First-principles data

Calculations on KAg2PSeS3 [Cm] with HSE06 yield a theoretical smallest valence-to-conduction band separation at the same k-point of 2.54 eV and a theoretical band gap with SOC of 2.01 eV.
With r2SCAN, we obtain for NaCuMgS2 [P2/c] a theoretical smallest valence-to-conduction band separation at the same k-point of 2.94 eV.
Calculations on Cr2EuF12 [P-1, #2] with HSE06 yield a theoretical smallest valence-to-conduction band separation at the same k-point of 1.15 eV.
Calculations on calcium metaniobate [C2/m, #12] with r2SCAN yield a theoretical smallest valence-to-conduction band separation at the same k-point of 4.18 eV.
Calculations on C13H13ClN4O6 [P-1, #2] with HSE06 yield a theoretical smallest valence-to-conduction band separation at the same k-point of 3.42 eV and a theoretical band gap with SOC of 3.39 eV.
With HSE06, we obtain for HgAg4Si2S7 [Cc, #9] a theoretical smallest valence-to-conduction band separation at the same k-point of 2.32 eV, a theoretical band gap with SOC of 2.03 eV and a theoretical minimum direct band gap with spin-orbit coupling of 2.32 eV.
Calculations on URaKO4 [I4mm, #107] with HSE06 yield a theoretical smallest valence-to-conduction band separation at the same k-point of 3.72 eV.
Calculations on TcAg2TlBr8 [P-1, #2] with HSE06 yield a theoretical smallest valence-to-conduction band separation at the same k-point of 0.66 eV.
With HSE06, we obtain for Hg2PbCs3Cl9 [P-3m1, #164] a theoretical smallest valence-to-conduction band separation at the same k-point of 2.34 eV, a theoretical band gap with SOC of 1.20 eV and a theoretical minimum direct band gap with spin-orbit coupling of 2.24 eV.
With r2SCAN, we obtain for Cs2CeCd3F12 [R-3m] a theoretical smallest valence-to-conduction band separation at the same k-point of 1.17 eV.
Calculations on Fr4ZrSe4 [I-42m] with HSE06 yield a theoretical smallest valence-to-conduction band separation at the same k-point of 3.24 eV, a theoretical band gap with SOC of 3.10 eV and a theoretical minimum direct band gap with spin-orbit coupling of 3.22 eV.
Calculations on YScCS [R3m] with HSE06 yield a theoretical smallest valence-to-conduction band separation at the same k-point of 0.97 eV, a theoretical band gap with SOC of 0.36 eV and a theoretical minimum direct band gap with spin-orbit coupling of 0.96 eV.
With HSE06, we obtain for BaCmSi4N7 [P63mc] a theoretical smallest valence-to-conduction band separation at the same k-point of 3.84 eV and a theoretical band gap with SOC of 3.53 eV.
Calculations on C9H13N3O5 [P21] with HSE06 yield a theoretical smallest valence-to-conduction band separation at the same k-point of 5.69 eV and a theoretical band gap with SOC of 5.69 eV.
Calculations on RhAgLi2Br6 [R3, #146] with HSE06 yield a theoretical smallest valence-to-conduction band separation at the same k-point of 2.54 eV and a theoretical band gap with SOC of 2.40 eV.
Calculations on ScK3Sb2 [Ibam, #72] with HSE06 yield a theoretical smallest valence-to-conduction band separation at the same k-point of 1.68 eV, a theoretical band gap with SOC of 1.65 eV and a theoretical minimum direct band gap with spin-orbit coupling of 1.65 eV.